First-principles data

When trigonal Bi2SbS3 (P-3m1) is calculated with PBE+D3(BJ), the theoretical band gap is 0.00 eV. We ran B3LYP on cubic perovskite cesium tin triiodide and found that its theoretical band gap is 1.51 eV. We ran HSE06@PBE on In2GaAl3N6 (P3m1) (at 5 GPa) and found that its theoretical band gap is 2.21 eV. We ran DFT (PBEsol) on tetragonal PbSiGe2 (P-4m2) (on the lattice of SnSiGe2) and found that its theoretical band gap is 0.00 eV. We ran rev-vdW-DF2 on trigonal ordered W0.5Mo0.5S1.5Se0.5 (P3m1) and found that its theoretical band gap is 0.66 eV. When monoclinic Pt3CoB4 (Pm) is calculated with WC, the theoretical band gap is 0.00 eV. We ran HSEsol on hexagonal ordered Sc0.25Ga0.75N (P-6m2) and found that its theoretical band gap is 1.97 eV. We ran TPSS on trigonal ordered Ga0.75Al0.25As (P3m1) (-1.5% uniaxial strain along [0001]) and found that its theoretical band gap is 0.71 eV. Experimentally, Ga0.75Al0.25As (alloy, F-43m) has a band gap of 1.81 eV (film, 300 K, direct, reflectivity). When trigonal Ge2SbInTe5 (P3m1) is calculated with rSCAN (remark: doubtful: the gap is so narrow that the bands may be crossed or inverted), the theoretical band gap is 0.11 eV. We ran DFT (PBEsol) on osbornite (titanium mononitride) (+0.75% uniaxial strain along [111]) and found that its theoretical band gap is 0.00 eV. In experiments on unstrained TiN (rock-salt (B1), Fm-3m), the band gap is 0 eV (a metal, no gap). We ran DFT (LDA) on hexagonal tin carbide (P63mc) (started as P63mc (form 2)) and found that its theoretical band gap is 0.96 eV. When perovskite potassium nickel trifluoride is calculated with DFT (r2SCAN), the theoretical band gap is 3.23 eV. Experimentally, it has a band gap of 6.2 eV (cubic perovskite, approximate value). When tetragonal TiTaCo6 (P4/mmm) (+1.5% uniaxial strain along [100]) is calculated with DFT (PBE), the theoretical band gap is 0.00 eV. We ran DFT (PBEsol) on trigonal GeSSe (P3m1) (on the lattice of SnSSe) and found that its theoretical band gap is 0.00 eV. When cubic Rb2PdF6 (Fm-3m) (-3% biaxial strain in the (001) plane) is calculated with PBEsol+SOC, the theoretical band gap is 2.07 eV. When a 2D form of molybdenum ditelluride (+1.2% biaxial strain in its plane) is calculated with DFT (PBE), the theoretical band gap is 0.99 eV. When cubic K2TlScBr6 (Fm-3m) (at 8 GPa) is calculated with hybrid DFT (HSE06), the theoretical band gap is 2.63 eV. We ran DFT (PBE) on monoclinic tungstic oxide (P21/c) (+5.4% shear strain between [100] and [010]) and found that its theoretical band gap is 1.36 eV. Experiment gives unstrained WO3 (P21/c) a band gap of 2.6 eV. When ScN (Fm-3m) (on the lattice of TiN) is calculated with DFT (LDA), the theoretical band gap is 0.00 eV. Measurements on unstrained ScN (Fm-3m) find a band gap of 0.9 eV. We ran hybrid DFT (HSE06) on a sheet of Sb2SeTe2 (+1.2% biaxial strain in its plane) and found that its theoretical band gap is 0.90 eV. When orthorhombic SnHfSi2O8 (Imm2) (+1.6% biaxial strain in the (001) plane, other dimensions held) is calculated with HSE06@PBE, the theoretical band gap is 4.61 eV. We ran HSEsol on monoclinic SnSi2O6 (C2) (+2.4% biaxial strain in the (010) plane, other dimensions held) and found that its theoretical band gap is 4.91 eV. We ran PBE0 on orthorhombic LiScBr4 (Cmmm) and found that its theoretical band gap is 4.13 eV. We ran vdW-DF-cx on orthorhombic PdAuSn8 (C222) and found that its theoretical band gap is 0.00 eV. When zincblende gallium(III) arsenide (F-43m) (-1% biaxial strain in the (001) plane) is calculated with r2SCAN0, the theoretical band gap is 1.87 eV. Measurements on unstrained GaAs (sphalerite, F-43m) find a band gap of 1.43 eV (at Γ). When monoclinic zirconium tetraiodide (P2/c) (-2.4% uniaxial strain along [100]) is calculated with hybrid DFT (HSE06), the theoretical band gap is 2.58 eV. We ran HSE06@PBE on trigonal ordered Cd0.25Hg0.25Zn0.5S (P3m1) (P3m1 order with 20% unlike pairs) and found that its theoretical band gap is 1.64 eV. We ran HSE06@PBE on cinnabar mercuric telluride (-1% biaxial strain in the (0001) plane) and found that its theoretical band gap is 1.07 eV. Experimentally, unstrained HgTe (F-43m) has a band gap of 0.0 eV (300 K). We ran HSE06@PBE on tetragonal hafnium dioxide (P42/nmc) (-1.5% biaxial strain in the (110) plane) and found that its theoretical band gap is 6.42 eV. Measurements on unstrained HfO2 (amorphous) find a band gap of 5.7 eV (electron energy loss spectroscopy). When tetragonal ordered InP0.5As0.5 (P-4m2) (-2% uniaxial strain along [001]) is calculated with DFT (PBE) (remark: doubtful: the gap is so narrow that the bands may be crossed or inverted), the theoretical band gap is 0.12 eV. When trigonal ordered AlTe0.25Se0.5S0.25 (P3m1) (+1.5% biaxial strain in the (0001) plane) is calculated with DFT (LDA), the theoretical band gap is 0.88 eV. We ran DFT (PBE) on trigonal Nb4BPTe2 (P-3m1) (+1.5% biaxial strain in the (0001) plane, other dimensions held) and found that its theoretical band gap is 0.00 eV.